{"formula": "bare monoclinic HfO2(001)", "case": "surface Hf atom (bonded to 6 O, and to F of the adsorbate; 1.0 Å below the adsorbate-free surface's top heavy atom) beside reacted SiF4 (split into F3Si (on Hf and O) and F (on Hf)), coverage 0.95 per nm²", "xc": "r2SCAN ΔSCF on r2SCAN+rVV10 geometries", "remark": "its lab check passed, but had no case like this; the surface is metastable, as it has a lower form; its calibration, in a metal, may not carry over; other products may be lower; less sure for a transition metal in a compound", "Hf 4f7/2 core-level binding energy (CLBE, from the surface's pre-adsorption vacuum level, aligned to one measured peak) [eV]": 22.10}